Q: What does WC+SOC give for LaPtP (space group P-6m2)?
A: The electronic DOS in a window of about ±0.2 eV centered on the Fermi energy is 0.423 states/eV per atom and the average Fermi velocity is 3.247 10⁵ m/s.

Task: estimate the rev-vdW-DF2 result for tetragonal Zn2As (space group P4/nmm).
Answer: electronic DOS in a window of about ±0.2 eV centered on the Fermi energy 0.324 states/eV per atom

Task: estimate the HSE result for orthorhombic HfPd5 (space group Cmmm).
Answer: electronic DOS in a window of about ±0.2 eV centered on the Fermi energy 0.237 states/eV per atom

Task: estimate the HSE result for IrPtAl4 (space group C2/m).
Answer: electronic DOS in a window of about ±0.2 eV centered on the Fermi energy 0.183 states/eV per atom, G_VRH 93.83 GPa, isotropic Young's modulus in the Voigt–Reuss–Hill (VRH) scheme 240.5 GPa, ν_VRH 0.281, longitudinal wave speed c_L in a polycrystal 5.661 km s⁻¹ and aggregate shear-wave velocity V_S 3.122 km s⁻¹

Q: What does r2SCAN+SOC give for trigonal Hf2Ta2CN3 (space group P3m1) (in the Hf2Zr2CN3 lattice)?
A: The electronic DOS in a window of about ±0.2 eV centered on the Fermi energy is 0.352 states/eV per atom.

Q: What does HSE give for hexagonal ScAg2Al3 (space group P6/mmm) (in the ScCu2Al3 lattice)?
A: The electronic DOS in a window of about ±0.2 eV centered on the Fermi energy is 0.223 states/eV per atom.

Q: What does r²SCAN give for hexagonal TaOsP (space group P-62m)?
A: The electronic DOS in a window of about ±0.2 eV centered on the Fermi energy is 0.734 states/eV per atom.

Q: What does r2SCAN+rVV10 give for monoclinic V5Ni (space group P2/m) ((001) biaxial strain, ε = +1.5%)?
A: The electronic DOS in a window of about ±0.2 eV centered on the Fermi energy is 1.190 states/eV per atom, the E_strain is 4.539 meV/atom and the mean in-plane stress σ_∥ (positive = tensile) is 3.598 GPa.

Task: estimate the BEEF-vdW result for cubic MgScAuCu (space group F-43m) (in the MgScIrCu lattice).
Answer: electronic DOS in a window of about ±0.2 eV centered on the Fermi energy 0.580 states/eV per atom and average Fermi velocity 5.671 10⁵ m/s

Q: What does HSEsol give for orthorhombic PbZnSnTe3 (space group Imm2)?
A: The electronic DOS in a window of about ±0.2 eV centered on the Fermi energy is 0.087 states/eV per atom.

Q: What does TPSS give for tetragonal AlHf4N4 (space group I4/m)?
A: The electronic DOS in a window of about ±0.2 eV centered on the Fermi energy is 0.432 states/eV per atom.

Q: What does vdW-DF give for tetragonal TiIn4N5 (space group I-4m2)?
A: The electronic DOS in a window of about ±0.2 eV centered on the Fermi energy is 0.349 states/eV per atom.